Calculated properties

Within DFT-PBEsol, orthorhombic LaLuCo₂Si₂ [Imma] (uniaxial strain ε = -2.4% along [100]) (remark: doubtful: two programs disagree under PBEsol) is found to have a uniaxial stress, positive in tension of -3.913 GPa.